Computed values

Formula, Symmetry, System, Functional, Remark, Result, experiment
Ca4PS2Cl, "I4/mmm, tetragonal", -, SevenNet-0 (machine-learned potential), -, volume per atom 24.5 Å^3/atom, -
Ba2MgSeO6, Fm-3m, "(110) surface, 11.2 Å film", hybrid DFT (HSE06), -, surface energy 1.11 J/m2, -
thortveitite-type yttrium disilicate, -, "Cr on the Si site, 10% Cr", TASK, -, total spin moment per cell 2 μB; highest spin moment of any atom 1.972 μB, -
silicon, "P21/m, monoclinic", "substitutional C (site 6 of 9), 1 in 36", r2SCAN+SOC, doubtful: it includes the strain energy of another functional's geometry, substitution energy 1.63 eV, -
NaRhSe2, R-3m, "neutral Se-on-Rh antisite, 28-atom cell, from the pure elements", DFT (r2SCAN), -, formation energy E_f 2.67 eV, -
MnFe2Al, I4/mmm, "As substituting for Al, 1 in 8", MS-PBEl, "doubtful: the moment doesn't fit the electron count, so bands are partly filled on this k-mesh", theoretical gap between the highest occupied and lowest unoccupied levels 0.000 eV, -
germanium diselenide, "I-42d, tetragonal", "neutral antisite Se on the Ge sublattice, 30-atom cell", evGW0@PBEsol, -, theoretical largest energy gap near the Fermi level 1.859 eV; theoretical gap between the highest occupied and lowest unoccupied levels 1.859 eV, undoped GeSe2 (amorphous): optical gap 2.2 eV (optical absorption)
Fe6CoPt, "Pmmm, orthorhombic", "Au on the Pt site, 1 in 4", DFT-PBEsol, -, cell parameter a 2.907 Å; lattice constant b 4.060 Å; lattice constant c 8.047 Å; average of the 14 shortest interatomic distances from the doping site 2.694 Å; change in average atomic volume 0.414 %, -
NiCuIn4, -, "thin (101)-oriented layer, about 7 Å thick ({111} on the underlying cubic axes), with Sn for the outermost In", hybrid DFT (HSE06), -, work function 4.35 eV, -
NbCoTe2, "P3m1, trigonal", "two-dimensional structure, 1 layer", TM, doubtful, E_vac − E_CBM 4.44 eV, -
TaNbWAl9, Fmm2, -, rMS-RPBEl, -, "near-Fermi-level density of states (DOS, window half-width ≈ 0.4 eV) 0.316 states/eV per atom", -
Sr2Au2Sb(100) surface, "Immm, orthorhombic", 11.4 Å film, r2SCAN+SOC, -, work function 3.08 eV, -
Pt5S5Se4Te, "P3m1, trigonal", "neutral O at an interstitial site, 45-atom cell", HSE06+D3(BJ), -, "near-Fermi-level density of states (DOS, window half-width ≈ 0.4 eV) 0.143 states/eV per atom", -
Cs4IrS4, "C2/m, monoclinic", -, DFT-PBEsol, not the ground state, density 4.592 g/cm^3; ⟨dNN⟩ 2.792 Å; cell parameter a 11.13 Å; lattice constant b 7.853 Å; lattice constant c 7.185 Å; angle between the a and c axes of the conventional cell 101.1 deg, -
MoAlSb, -, "thin (100)-oriented layer, about 9 Å thick", DFT (r2SCAN), -, work function 4.43 eV, -
antiperovskite Sr3SnO, Pm-3m, "Ge substituting for Sn, 1 in 7", rev-vdW-DF2, doubtful: it includes the strain energy of another functional's geometry, substitution energy 0.40 eV, -
In4Al2N5As, "Cm, monoclinic", -, r2SCAN-L, -, "near-Fermi-level density of states (DOS, window half-width ≈ 0.4 eV) 0.067 states/eV per atom", -
TaMo6(100) surface, "I4/mmm, tetragonal", 6.3 Å film, r2SCAN+SOC, doubtful: it includes the strain energy of another functional's geometry, surface energy 3.55 J/m2, -
Cu2CdSiSe3Te, "Cm, monoclinic", -, hybrid DFT (HSE06), -, volume per atom 24.0 Å^3/atom, -
Cd2Hg2SSe3, "Amm2, orthorhombic", -, DFT-PBEsol, -, GH 14.84 GPa; aggregate Young's modulus Y (VRH) 40.78 GPa; highest phonon frequency at q = 0 for the cell used in the calculation 260.2 cm⁻¹; ΔE_mix vs. Amm2 Cd4SSe3 and Amm2 Hg4SSe3 3.554 meV per atom; Poisson's ratio νH in the Hill approximation 0.374; longitudinal wave velocity of the polycrystalline aggregate 3.313 km s⁻¹, -
TaV3Pt12, "Fmm2, orthorhombic", -, DFT (r2SCAN), -, density 18.61 g/cm^3; ⟨dNN⟩ 2.716 Å; cell parameter a 8.986 Å; lattice constant b 11.03 Å; lattice constant c 9.634 Å; average distance between V and its 12 nearest neighbours 2.753 Å, -
Ba2AuSe(010) surface, "Pmmn, orthorhombic", 13.1 Å film, DFT-PBEsol, -, surface energy 0.36 J/m2, -
SnIn2GeP4, "Fmm2, orthorhombic", "neutral P vacancy (site 1 of 2), 32-atom cell", HISS, -, "near-Fermi-level density of states (DOS, window half-width ≈ 0.4 eV) 0.102 states/eV per atom", -
TiAu2Al(110) surface, "P4/mmm, tetragonal", 4.3 Å film, DFT-PBEsol, -, surface energy 1.26 J/m2, -